Simulation summary

- AgAuPd, (100) thin film, about 9 Å thick (on the ordered crystal's own axes), with Mg for the outermost Ag: GGA-PBEsol mean density of states in a window of roughly ±0.2 eV centred on E_F 0.411 states/eV per atom
- (110) Ga3AuSc4 surface (#123), 4.7 Å film: r2SCAN+D3(BJ)-ATM mean density of states in a window of roughly ±0.2 eV centred on E_F 1.124 states/eV per atom
- MnRaSbF (#129): GGA-PBEsol (remark: not the ground state) mean density of states in a window of roughly ±0.2 eV centred on E_F 0.554 states/eV per atom, spin polarization near E_F -5.77 %, maximum site-projected spin moment 3.616 Bohr magnetons
- (110) MoWNbTa surface (#99), 4.5 Å film: vdW-DF-C09 mean density of states in a window of roughly ±0.2 eV centred on E_F 1.452 states/eV per atom